Simulation summary

## ZrAl (Cmcm), interstitial N next to a vacancy of Zr
PBEsol + defect scattering theory results
remark: not checked against measurements; only metastable, as the same atoms are lower as a pair
residual resistivity in the dilute limit (averaged over directions): 52.7 μΩ cm per at.%